Formula  Symmetry  Case  Functional  Remark  Result
monoclinic Ga2O3  -  Ga-site Nb (NbGa), on the Ga site with 6 O neighbours at a mean 2.00 Å, net spin 0 μB at charge +2 and 1 μB at charge +1  HSE06  -  transition level above valence band (+2/+1) 3.06 eV; transition level below conduction band (+2/+1) 1.15 eV
Al2SbAs  P-4m2, no. 115  As-site I (IAs), an ordered alloy  DD-RSH-CAM  spin-orbit coupling matters here, and is left out; a less sure level; may be too deep  transition level above valence band (+2/+1) 1.25 eV; transition level below conduction band (+2/+1) 0.17 eV
α-Al2O3  R-3c, no. 167  Al-site As (AsAl), net spin 1 μB at charge -3 and 0 μB at charge -4, in a metastable form at charge -4  DD-r2SCAN  one charge is never the lowest (negative U); an unsure charge correction  transition level above valence band (-3/-4) 8.49 eV; transition level below conduction band (-3/-4) 1.65 eV
m-HfO2  -  Sc–vacancy complex (ScHf–VO), on the O site with 4 Hf neighbours at a mean 2.20 Å, net spin 1 μB at charge 0 and 0 μB at charge -1, in a metastable form at charge 0  r2SCAN  this method missed its lab check  transition level above valence band (0/-1) 3.25 eV; transition level below conduction band (0/-1) 1.33 eV
an adatom of Zr on free-standing monolayer 2H-MoTe2  -  -  dielectric-dependent range-separated hybrid r2SCAN  the same atoms are lower as another defect; such values missed their lab check  transition level above valence band (+2/+1) 0.35 eV; transition level below conduction band (+2/+1) 1.55 eV; transition level relative to the vacuum level (+2/+1) -5.05 eV; transition level above valence band (+1/0) 1.20 eV; transition level below conduction band (+1/0) 0.70 eV; transition level relative to the vacuum level (+1/0) -4.19 eV
monoclinic ZrO2  -  O-site Se (SeO), on the O site with 3 Zr neighbours at a mean 2.09 Å, net spin 0 μB at charge +8 and 1 μB at charge +7  HISS  it has rearranged away from the named sites; one charge is never the lowest (negative U); an unsure charge correction; this method missed its lab check  transition level above valence band (+8/+7) 1.82 eV; transition level below conduction band (+8/+7) 4.31 eV